DFT results

* fourfold vacancy beside La in HfO2 at Δμ(O) = −2.4 eV: HSE06 depth of the first electron 2.16 eV, correlation energy U 0.603 eV